DFT results

crystal  space group  functional  result
SrPdSb  P-6m2  PBEsol  N(E) within ~0.2 eV of E_F 0.510 states/eV per atom; ⟨v_F⟩ 5.864 10⁵ m/s
PtAg5  P4/mmm  rMS-RPBEl  N(E) within ~0.2 eV of E_F 0.344 states/eV per atom